{"compound": "CaMg15Ge16AsN31", "space_group": "P1", "method": "r2SCAN", "bulk modulus [GPa]": 152}
{"compound": "Y11Ga20VO48", "space_group": "C2", "method": "r2SCANh", "remark": "the magnetic order is undecided", "maximum local moment m_max [Bohr magnetons]": 1.66, "saturation magnetic polarisation Js [T]": 0.03}
{"compound": "Rb5Ti8O18", "space_group": "Pm", "method": "r2SCAN", "formation energy [eV atom⁻¹]": -3.00}
{"compound": "Ag8Mg3PdSi4Se16", "space_group": "P-4m2", "method": "HSEsol", "maximum local moment m_max [Bohr magnetons]": 0.73, "saturation magnetic polarisation Js [T]": 0.03}
{"compound": "Pd5SnTe2", "space_group": "I4/mmm", "method": "r2SCAN", "net magnetization [μB/atom]": 0.00}
{"compound": "La3Cu5", "space_group": "Pnma", "method": "r2SCAN", "net magnetization [μB/atom]": 0.00}
{"compound": "Sr2Ge (distrontium germanide)", "space_group": "P-62m", "system": "(10-10) facet", "method": "r2SCAN", "remark": "on (10−10), C next to Sr, H to Ge and Sr", "r2SCAN activation energy for CH4 dissociation from the gas phase [eV]": 0.98, "r2SCAN activation energy for dissociation of adsorbed CH4 [eV]": 1.10, "CH4 dissociation TS energy (r2SCAN) [eV]": 0.98}
{"compound": "fluorite-type strontium fluoride", "method": "r2SCAN+U, scaled to measurement", "photoluminescence (PL) emission energy of divalent manganese from r2SCAN with a Hubbard U correction [eV]": 2.39}